DFT results

formula	space group	method	calculated lowest direct bandgap [eV]
NaLiZn2I6	Cm	r2SCAN+D3(BJ)	3.042